Calculated properties

formula; symmetry; case; method; result
Fe2Ir; C2/m; (100) surface, 4.2 Å film; PBEsol+DMFT; "largest local d moment surviving at long times in the paramagnet 2.731 μ_B; max. instantaneous d moment 2.902 μ_B"
Sc3Au4; I4/mmm; -; DFT (r2SCAN); "length of lattice vector a 3.584 angstrom; c lattice constant 21.16 angstrom; density ρ 11.28 g/cm^3; mean nearest-neighbour distance 2.812 angstrom; mean Sc–neighbor distance (5 nearest neighbors) 2.830 angstrom"
Cs8AgAu3Bi4; C2/m; -; PET-OMAD-S (machine-learned potential); "speed of sound (shear waves, polycrystal) 0.667 km s⁻¹; Debye temperature derived from elastic moduli 64.72 K"
Sn2BiSb3Te8; R3m; substitutional Si on the Sb site (Si_Sb) (site 1 of 3), doped with 8.33% silicon; r²SCAN+rVV10; "calculated max. energy gap near EF 0.368 eV; calculated occupied-unoccupied gap 0.000 eV"
Ta2VO6; C2/m; (010) surface, 3.7 Å film; CHGNet 0.3.0 (machine-learned potential); surface energy γ 0.60 J/m²
HfZr4CN4; I4mm; substitutional Nb on the Zr site (Nb_Zr) (site 3 of 4), 1-in-20 replacement; DFT (r2SCAN); DOS within ~0.4 eV of EF 0.279 states/eV per atom
Co3Ni4Cu; P4mm; -; DFT (PBEsol); "DOS within ~0.4 eV of EF 1.197 states/eV per atom; spin polarization near the Fermi level -60.94 %; G_VRH 103.4 GPa; E_VRH 268.9 GPa; stiffness matrix element C11 407.5 GPa; stiffness matrix element C12 81.27 GPa"
RbScGaF7; Amm2; -; hybrid DFT (HSE06); me* 0.63 m0
Rb2LiCrI6; -; (10-10) slab, film thickness ~14 Å, plane indexed on the ordered lattice; DFT (r2SCAN); net magnetization 0.30 μB per atom
AuCu2; I4/mmm; (110) surface, 6.5 Å film; DFT (r2SCAN); DOS within ~0.2 eV of EF 0.260 states/eV per atom
(11-20) Sc3C surface; R-3m; d_slab = 6.5 Å; DFT (PBEsol); surface energy γ 1.57 J/m²
BaMnS2O8; R-3; substitutional Cl on the O site (Cl_O) (3-fold site), 1-in-32 replacement; r²SCAN+rVV10; "net spin magnetisation per cell 21 μ_B; highest spin moment of any atom 4.453 μ_B"